Computed values

LAK on r²SCAN geometries gives a Zn atom (bonded to 4 O at 1.92 to 2.02 Å) (the lower in coupling of 2 such) in a-In-Zn-O (cation ratio In:Zn = 1:5) (melt-quench model no. 5, without defects) (remark: such values missed their lab check; a learned potential made the glass) a QCC C_Q for Zn-67 of -18.1 MHz. LAK on r²SCAN geometries predicts that a Zn atom (bonded to 4 O at 1.93 to 2.10 Å) in a-Ga-Zn-O (cation ratio Ga:Zn = 1:2) (melt-quench model no. 3, without defects) (remark: such values missed their lab check; a learned potential made the glass) has a QCC C_Q for Zn-67 of 21.0 MHz. LAK on r²SCAN geometries predicts that a Zn atom (bonded to 4 O; 2.38 Å from the defect) at interstitial H (charge +1; as a hydroxyl; nearest metals Zn at 2.3 Å, Zn at 2.4 Å, Zn at 2.4 Å, Ga at 2.6 Å and Zn at 3.1 Å) in a-Ga-Zn-O (cation ratio Ga:Zn = 1:5) (remark: such values missed their lab check; a learned potential made the glass; includes a lasting rearrangement of the glass) has a QCC C_Q for Zn-67 of 10.3 MHz. LAK on r²SCAN geometries predicts that a Zn atom (neighbours O at 2.06, 2.08, 2.10 and 2.12 Å; H at 1.72 Å; nearest metal Zn at 2.93 Å; 1.72 Å from the defect) at an O vacancy with one H 2.9 Å away (charge -1; as H on metal; the missing O was bonded to 4 Zn; the metals nearest to the vacant site are Zn at 1.5 Å, Zn at 1.6 Å, Zn at 1.8 Å, Zn at 2.3 Å and Zn at 3.2 Å) in a-In-Zn-O (cation ratio In:Zn = 1:2) (remark: such values missed their lab check; a learned potential made the glass; it may ionize in a larger cell; metals trap two of the electrons, and in HSE06 such forms are almost never as stable as charge +1) has a QCC C_Q for Zn-67 of -12.9 MHz and an electric-field-gradient (EFG) asymmetry η of 0.29.